DFT results

α-Al2O3 in R-3c, F on O's site next to Ge on Al's site, charge 0, atom: Al with 5 O at 1.80 to 1.99 Å and 1 F at 1.91 Å, 1.9 Å from the defect
functional: r²SCAN ΔSCF
remark: such values missed their lab check, which had only other elements
core-level Al 2p binding-energy shift (relative to the perfect crystal): 0.41 eV
initial-state part of the Al 2p shift (relative to the perfect crystal): 0.37 eV
final-state (screening) part of the Al 2p shift (relative to the perfect crystal): 0.04 eV

wurtzite AlN in P6_3mc, hexagonal, Al vacancy defect, charge -3, atom: Al with 4 N at 1.78 to 1.92 Å, 3.1 Å from the defect
functional: HSE06 ΔSCF on r²SCAN geometries
remark: such values missed their lab check, which had only other elements
core-level Al 2p binding-energy shift (relative to the perfect crystal): -1.76 eV

Al2O3-covered, gallium-terminated GaSb(001), Al atom (bonded to 6 O at 1.74 to 2.10 Å; 5.6 Å into the amorphous Al2O3 from the interface) in a stack
functional: HSE06 ΔSCF
remark: atoms' shifts narrowly missed their lab check; one small model of the interface; the frozen core made Al's shifts 12% off in test molecules
core-level Al 2p binding-energy shift (relative to the mean line inside the amorphous Al2O3): 0.29 eV

Al2O3-covered, indium-terminated InAs(001), Al atom (bonded to 4 O at 1.71 to 1.85 Å; 4.4 Å into the amorphous Al2O3 from the interface) in a stack
functional: PBEsol ΔSCF on HSE06 geometries
remark: atoms' shifts narrowly missed their lab check; one small model of the interface; the frozen core made Al's shifts 12% off in test molecules
core-level Al 2p binding-energy shift (relative to the mean line inside the amorphous Al2O3): 0.37 eV
initial-state part of the Al 2p shift (relative to the mean line inside the amorphous Al2O3): 0.36 eV
final-state (screening) part of the Al 2p shift (relative to the mean line inside the amorphous Al2O3): 0.01 eV

Al2O3-covered, indium-terminated InP(001), Al atom (bonded to 5 O at 1.80 to 1.91 Å; 5.5 Å into the amorphous Al2O3 from the interface) in a stack
functional: r²SCAN ΔSCF on HSE06 geometries
remark: atoms' shifts narrowly missed their lab check; one small model of the interface; the frozen core made Al's shifts 12% off in test molecules
core-level Al 2p binding-energy shift (relative to the mean line inside the amorphous Al2O3): 0.01 eV

Al0.25Ga0.75N(0001)–Al2O3 interface structure, Al atom (bonded to 4 N at 1.89 to 1.93 Å; 1.7 Å into the Al0.25Ga0.75N from the interface at the N face (000-1) of Al0.25Ga0.75N) in a stack
functional: PBEsol ΔSCF on HSE06 geometries
remark: atoms' shifts narrowly missed their lab check; one small model of the interface; the glass has partly ordered; the frozen core made Al's shifts 12% off in test molecules
core-level Al 2p binding-energy shift (relative to the mean line inside the Al0.25Ga0.75N): 0.12 eV
initial-state part of the Al 2p shift (relative to the mean line inside the Al0.25Ga0.75N): 0.01 eV
final-state (screening) part of the Al 2p shift (relative to the mean line inside the Al0.25Ga0.75N): 0.11 eV

Al2O3 on the cation-terminated In0.5Ga0.5As(001) surface, Al atom (bonded to 3 O at 1.79 to 1.86 Å and 1 Al at 2.69 Å; 1.6 Å from the defect's centre; 5.4 Å into the amorphous Al2O3 from the interface) at an O vacancy (charge 0; 5.8 Å into the amorphous Al2O3 from the interface) in a stack
functional: HSE06 ΔSCF
remark: atoms' shifts narrowly missed their lab check; one small model of the interface; the alloy is an ordered stand-in; the frozen core made Al's shifts 12% off in test molecules
core-level Al 2p binding-energy shift (relative to the same atom without the defect): -0.87 eV

amorphous InGaZnO4 capped with amorphous Al2O3, Al atom (bonded to 4 O at 1.75 to 1.80 Å; 3.2 Å from the defect's centre; 0.4 Å into the amorphous Al2O3 from the interface) at interstitial H (charge +1; 2.2 Å into the amorphous InGaZnO4 from the interface) in a stack
functional: PBEsol ΔSCF on HSE06 geometries
remark: atoms' shifts narrowly missed their lab check; one small model of the interface; includes a wider rearrangement of the stack; the frozen core made Al's shifts 12% off in test molecules
core-level Al 2p binding-energy shift (relative to the same atom without the defect): 0.51 eV
initial-state part of the Al 2p shift (relative to the same atom without the defect): 0.51 eV
final-state (screening) part of the Al 2p shift (relative to the same atom without the defect): 0.00 eV

Si3N4/Al0.25Ga0.75N system (polar Al0.25Ga0.75N orientations), Al atom (bonded to 4 N at 1.89 to 1.91 Å; 5.8 Å into the Al0.25Ga0.75N from the interface at the metal face (0001) of Al0.25Ga0.75N) in a stack
functional: HSE06 ΔSCF
remark: atoms' shifts narrowly missed their lab check; one small model of the interface; the frozen core made Al's shifts 12% off in test molecules
core-level Al 2p binding-energy shift (relative to the mean line inside the Al0.25Ga0.75N): -0.01 eV

TiN(001)/a-Al2O3/TiN(001) MIM structure with 5.2 added oxygen atoms per nm², Al atom (bonded to 3 O at 1.72 to 1.77 Å and 1 N at 1.88 Å; bonded to the added N; 2.6 Å into the amorphous Al2O3 from the electrode's outer plane) at interstitial N (1.0 Å outside the electrode's outer plane) in a stack
functional: LAK ΔSCF on r²SCAN geometries
remark: atoms' shifts narrowly missed their lab check; one small model of the interface; the stack has a lower, rebuilt form; includes a wider rearrangement of the stack; atoms move off their sites; the shift's zero is unsure by a few tenths of an eV; the frozen core made Al's shifts 12% off in test molecules
core-level Al 2p binding-energy shift (relative to the mean line 3 to 5.5 Å from the metal in the amorphous Al2O3 without the defect): -0.82 eV

Si-I, C on a lattice site next to Al on a lattice site, charge -1, atom: Al with 1 C at 2.09 Å and 3 Si at 2.47 Å, part of the defect
functional: PBEsol ΔSCF on r²SCAN geometries
remark: such values missed their lab check, which had only other elements; one k-point can split like atoms by about 0.3 eV
core-level Al 2p binding-energy shift (relative to Al on Si's site at charge -1): 0.66 eV

zinc-blende AlAs, As vacancy defect next to an Al vacancy defect, charge -2, atom: Al with 3 As at 2.48 to 2.50 Å, 2.2 Å from the defect
functional: HSE06 ΔSCF on r²SCAN geometries
remark: such values missed their lab check, which had only other elements
core-level Al 2p binding-energy shift (relative to the perfect crystal): -0.28 eV

(001)-oriented monoclinic HfO2 between (001)-oriented Ti3AlC electrodes, Al atom (bonded to 8 Ti at 2.66 to 2.78 Å and 1 La at 3.31 Å; bonded to the added La; 0.4 Å into the electrode from the electrode's outer plane) at La on Hf's site (2.8 Å into the monoclinic HfO2(001) from the electrode's outer plane) in a stack
functional: LAK ΔSCF on r²SCAN geometries
remark: atoms' shifts narrowly missed their lab check; one small model of the interface; the stack's own moments are left out; the frozen core made Al's shifts 12% off in test molecules
core-level Al 2p binding-energy shift (relative to the same atom without the defect): -0.16 eV

amorphous Al2O3 on β-Ga2O3(-201), Al atom (bonded to 4 O at 1.77 to 1.85 Å; 3.9 Å into the amorphous Al2O3 from the interface) in a stack
functional: HSE06 ΔSCF
remark: atoms' shifts narrowly missed their lab check; one small model of the interface; the glass has partly ordered; the frozen core made Al's shifts 12% off in test molecules
core-level Al 2p binding-energy shift (relative to the mean line inside the amorphous Al2O3): 0.25 eV

amorphous SiO2 capped with amorphous Al2O3, Al atom (bonded to 3 O at 1.79 to 1.88 Å and 1 Al at 2.60 Å; 1.5 Å from the defect's centre; 4.3 Å into the amorphous Al2O3 from the interface) at an O vacancy (charge -2; 4.4 Å into the amorphous Al2O3 from the interface) in a stack
functional: r²SCAN ΔSCF on HSE06 geometries
remark: atoms' shifts narrowly missed their lab check; one small model of the interface; includes a wider rearrangement of the stack; the frozen core made Al's shifts 12% off in test molecules
core-level Al 2p binding-energy shift (relative to the mean line inside the amorphous Al2O3 without the defect): -2.08 eV

amorphous In3GaZn2O8 capped with amorphous Al2O3, Al atom (bonded to 6 O at 1.84 to 2.02 Å; 1.2 Å into the amorphous Al2O3 from the interface) in a stack
functional: r²SCAN ΔSCF on HSE06 geometries
remark: atoms' shifts narrowly missed their lab check; one small model of the interface; the frozen core made Al's shifts 12% off in test molecules
core-level Al 2p binding-energy shift (relative to the mean line inside the amorphous Al2O3): -0.33 eV